When an O atom (neighbours Ga at 1.88 Å (which has 4 O), In at 2.04 Å (4 O), In at 2.19 Å (4 O); 3.09 Å from the defect) at an O vacancy (charge +2; the missing O was bonded to 1 In, 1 Ga and 1 Zn; nearest metals In at 2.4 Å, Zn at 2.5 Å, Ga at 3.0 Å, Ga at 3.4 Å and Zn at 3.8 Å) in amorphous InGaZnO₄ with a low mass density of 4.75 g cm⁻³ is calculated with DFT (r2SCAN) (remark: such values missed their lab check; a learned potential made the glass; includes a lasting rearrangement of the glass), the C_Q (e²qQ/h) of ¹⁷O is 4.68 MHz and the EFG asymmetry parameter η is 0.80.